β-Ga2O3 (C2/m) with 8.33% Ta occupancy of the Ga sublattice (N_Ta = 3.2×10²¹ cm⁻³) (periodic array of neutral dopants, site beside 6 O, at the undoped r2SCAN lattice, no spin-orbit coupling) was studied in r2SCAN (remark: not checked against measurements; dopant states pin the Fermi level, so the carrier count is an estimate), where its mean energy of the minority-spin Ta d level in the conduction band (above the valence band edge) equals 5.66 eV, its bottom of the minority-spin Ta d level in the conduction band (above the valence band edge) equals 5.28 eV, its top of the minority-spin Ta d level in the conduction band (above the valence band edge) equals 6.17 eV, its occupancy f of the Ta-d level in the CB (minority spin) equals 0.0 % and its share on Ta of the minority-spin Ta d level in the conduction band equals 68 %.